An O atom (bonded to 1 In and 2 Ga; 3.80 Å from the defect) at an O vacancy holding one H (charge -1; as H on metal; the missing O was bonded to 2 Ga and 2 Zn; nearest metals Ga at 1.8 Å, Zn at 2.5 Å, Ga at 2.9 Å, In at 3.3 Å and Zn at 3.5 Å) in a-InGaZnO₄ at a low density of 5.24 g/cm³ was studied in HSE06 on r²SCAN geometries (remark: such values missed their lab check; a learned potential made the glass; it may ionize in a larger cell; metals trap two of the electrons, and in HSE06 such forms are almost never as stable as charge +1; includes a lasting rearrangement of the glass), where its NQCC C_Q for ¹⁷O equals 5.50 MHz.
Within HSE06 on r²SCAN geometries, an O atom (bonded to 3 Ga; 3.88 Å from the defect) at interstitial H (charge +1; as a hydroxyl; nearest metals Ga at 2.4 Å, Ga at 2.6 Å, Ga at 2.6 Å, Ga at 3.1 Å and Ga at 3.4 Å) in amorphous form of Ga₂O₃ (remark: such values missed their lab check; a learned potential made the glass; includes a lasting rearrangement of the glass) is found to have a NQCC C_Q for ¹⁷O of 5.58 MHz.
Within LAK on r²SCAN geometries, an O atom (bonded to 2 In and 1 Ga; 2.31 Å from the defect) at an O vacancy holding one H (charge -1; as H on metal; the missing O was bonded to 3 In and 1 Ga; nearest metals Ga at 1.6 Å, In at 1.7 Å, In at 2.3 Å, In at 2.5 Å and Ga at 3.7 Å) in amorphous In-Ga-Zn-O (In:Ga:Zn = 3:2:1) (remark: such values missed their lab check; a learned potential made the glass; it may ionize in a larger cell; metals trap two of the electrons, and in HSE06 such forms are almost never as stable as charge +1) is found to have a NQCC C_Q for ¹⁷O of 4.97 MHz.
Within LAK on r²SCAN geometries, an O atom (bonded to 2 In, 1 Ga and 1 Zn at 1.97 to 2.23 Å) in amorphous In-Ga-Zn oxide (In:Ga:Zn = 4:1:1) (defect-free, quenched sample 4) (remark: such values missed their lab check; a learned potential made the glass) is found to have a NQCC C_Q for ¹⁷O of -2.16 MHz.
An O atom (bonded to 1 Ga and 2 Zn; 2.78 Å from the defect) at interstitial H (charge +1; as a hydroxyl; nearest metals Zn at 2.5 Å, Zn at 2.7 Å, In at 2.7 Å, Zn at 2.7 Å and Ga at 2.8 Å) in amorphous In-Ga-Zn oxide (In:Ga:Zn = 1:3:6) was studied in DFT-r2SCAN (remark: such values missed their lab check; a learned potential made the glass; includes a lasting rearrangement of the glass), where its NQCC C_Q for ¹⁷O equals 6.21 MHz and its electric field gradient asymmetry parameter equals 0.35.
Within DFT-r2SCAN, an O atom (bonded to 1 Ga and 3 Zn; 2.95 Å from the defect) at interstitial H (charge +1; as a hydroxyl; nearest metals Zn at 2.4 Å, In at 2.5 Å, In at 2.7 Å, Ga at 3.0 Å and In at 3.0 Å) in amorphous In-Ga-Zn-O (In:Ga:Zn = 3:1:2) (remark: such values missed their lab check; a learned potential made the glass) is found to have a NQCC C_Q for ¹⁷O of -0.59 MHz and an electric field gradient asymmetry parameter of 0.89.
An O atom (bonded to 2 Ga and 1 Zn; to 1 In, 2 Ga and 1 Zn without the defect; 3.46 Å from the defect) at interstitial H (charge -1; as a hydroxyl; nearest metals Zn at 2.5 Å, Ga at 2.5 Å, Ga at 2.6 Å, Ga at 2.8 Å and Ga at 3.2 Å) in amorphous In-Ga-Zn oxide (In:Ga:Zn = 2:3:1) was studied in LAK on r²SCAN geometries (remark: such values missed their lab check; a learned potential made the glass; metals trap two of the electrons, and in HSE06 such forms are almost never as stable as charge +1), where its NQCC C_Q for ¹⁷O equals 4.26 MHz.
An O atom (bonded to 2 In, 1 Ga and 1 Zn; 3.41 Å from the defect) at interstitial H (charge +1; as a hydroxyl; nearest metals In at 2.5 Å, In at 2.6 Å, In at 2.7 Å, In at 2.7 Å and In at 3.0 Å) in amorphous In-Ga-Zn-O (In:Ga:Zn = 5:1:3) was studied in DFT-r2SCAN (remark: such values missed their lab check; a learned potential made the glass), where its NQCC C_Q for ¹⁷O equals -3.65 MHz and its electric field gradient asymmetry parameter equals 0.13.
Within HSE06 on r²SCAN geometries, an O atom (bonded to 3 In at 2.02 to 2.19 Å) in amorphous form of In₂O₃ (defect-free, quenched sample 3) (remark: such values missed their lab check; a learned potential made the glass) is found to have a NQCC C_Q for ¹⁷O of 5.44 MHz.
Within DFT-r2SCAN, an O atom (bonded to 2 Ga and 2 Zn; to 2 Ga and 1 Zn without the defect; 2.89 Å from the defect) at an O vacancy (charge +2; the missing O was bonded to 2 In and 2 Zn; nearest metals Zn at 1.7 Å, In at 2.6 Å, Ga at 3.0 Å, Zn at 3.1 Å and Zn at 3.2 Å) in amorphous In-Ga-Zn oxide (In:Ga:Zn = 1:1:2) (remark: such values missed their lab check; a learned potential made the glass; includes a lasting rearrangement of the glass) is found to have a NQCC C_Q for ¹⁷O of 3.41 MHz and an electric field gradient asymmetry parameter of 0.51.
Within LAK on r²SCAN geometries, an O atom (bonded to 3 Ga; 3.00 Å from the defect) at an O vacancy holding one H (charge +1; as H on metal; the missing O was bonded to 3 Ga; nearest metals Ga at 2.0 Å, Ga at 2.4 Å, Ga at 2.5 Å, Ga at 3.1 Å and Zn at 3.5 Å) in gallium zinc oxide (amorphous, 5 Ga per 1 Zn) (remark: such values missed their lab check; a learned potential made the glass) is found to have a NQCC C_Q for ¹⁷O of 5.40 MHz.
Within HSE06 on r²SCAN geometries, an O atom (bonded to 1 In, 1 Ga and 1 Zn; 2.76 Å from the defect) at interstitial H (charge -1; as H on metal; nearest metals Ga at 1.8 Å, In at 2.0 Å, Zn at 2.5 Å, In at 3.1 Å and Ga at 3.2 Å) in amorphous In-Ga-Zn-O (In:Ga:Zn = 2:1:1) (remark: such values missed their lab check; a learned potential made the glass; usually not the lowest form at this charge) is found to have a NQCC C_Q for ¹⁷O of 4.30 MHz.